DFT results

With HSE06, we obtain for MgAgAs-type PtTiGe (+1.2% shear strain between [001] and [110]) a theoretical min. direct gap of 2.546 eV, a direction-averaged hole mass mh (harmonic mean) of 0.583 m₀, an energy difference ΔE with respect to the unstrained lattice of 0.741 meV per atom and a τ_shear of 1.136 GPa.
With r²SCAN, we obtain for Bi2S3O10 (space group #15) a density ρ of 5.382 g cm⁻³, a mean nearest-neighbor separation of 1.614 Å, an a-axis length of 15.83 Å, a b of 7.296 Å, a unit cell dimension c of 7.921 Å and a β (conventional cell) of 114.5 degrees.